DFT results

| Crystal | Symmetry | System | Functional | Remark | Result |
|---|---|---|---|---|---|
| BaLa$_{2}$O$_{2}$ | I4/mmm | - | r²SCAN | - | electronic density of states near the Fermi level (within about 0.4 eV) 0.887 states/eV per atom |
| NpO2F2 | - | sheet | r²SCAN+rVV10 | doubtful | work function Φ 7.6 eV |
| CdMgTe$_{2}$ | Pmmm | (3+3) SL | PBEsol | - | electronic density of states near the Fermi level (within about 0.4 eV) 0.342 states/eV per atom |
| Pt$_{2}$S$_{3}$Se$_{3}$Ti | R3 | (1+1) SL | HSE06+D3 | - | mass density 6.823 g/cc; average nearest-neighbor distance ⟨d$_{NN}$⟩ 2.418 Å; a-axis lattice constant 6.116 Å; lattice parameter c 17.38 Å; mean interatomic distance between selenium and its 3 nearest neighbouring atoms 2.517 Å; mean interatomic distance between sulfur and its 3 nearest neighbouring atoms 2.397 Å |
| PbZr$_{3}$ | P6$_{3}$/mmc | - | r²SCAN+rVV10 | - | electronic density of states near the Fermi level (within about 0.4 eV) 0.917 states/eV per atom |
| AlPtY$_{2}$ | Amm2 | - | PBEsol | - | theoretical electronic band gap 0.0 eV |
| Ga$_{2}$Sc | P6/mmm | - | TM | - | electronic density of states near the Fermi level (within about 0.4 eV) 0.391 states/eV per atom |
| AsLi$_{2}$PS$_{2}$Se$_{2}$ | Pm | (3+3) SL | PBEsol | - | refractive index at 193 nm 2.131; imaginary part of the refractive index at 193 nm 1.963 |
| InLa$_{2}$Ni$_{4}$Pb | Pmm2 | (1+1) SL | PET-OMat-S (machine-learned potential) | - | G$_{H}$ 25.34 GPa; VRH-averaged elastic modulus E 68.16 GPa; ω$_{max}$(Γ) of the simulation cell 231.1 cm⁻¹; polycrystalline Poisson's ratio ν (Hill average) 0.345; longitudinal wave velocity of the polycrystalline aggregate 3.512 km/s; v$_{t}$ (polycrystal) 1.708 km/s |
| KNaPo | P4/nmm | - | r²SCAN | - | median photon energy hν for optical transitions 4.719 eV |
| Bi$_{2}$Pb$_{2}$S$_{5}$ | - | two-dimensional structure, bilayer, parallel stacking, S over Bi | LDA | - | VBM depth below vacuum 6.2 eV |
| HfPV$_{2}$ | Cmcm | - | r²SCAN | - | a-axis lattice constant 3.351 Å; lattice constant b 9.523 Å; lattice parameter c 7.429 Å; mass density 8.723 g/cc; average nearest-neighbor distance ⟨d$_{NN}$⟩ 2.452 Å; mean interatomic distance between phosphorus and its 9 nearest neighbouring atoms 2.491 Å |
| Ba4Cu3Ag3 | P2/m | 1 + 1 superlattice | PET-OMat-S (machine-learned potential) | - | bulk modulus B 25 GPa |
| GeS$_{2}$Sc$_{4}$Sn | P2/m | (1+1) SL | PET-MAD-S 1.6 (machine-learned potential) | doubtful: it relaxed to a cell whose proportions differ from the given one's by over 8% | bulk modulus B 76 GPa |
| PtNi3 | P63/mmc | - | TASK | - | electronic density of states near the Fermi level (within about 0.4 eV) 1.391 states/eV per atom; spin polarization around the Fermi energy -80.71 %; maximum site-projected spin moment 0.887 μB |
| AuCu$_{2}$S$_{2}$ | I4/mmm | - | r²SCAN | - | formation enthalpy -0.1 eV atom⁻¹ |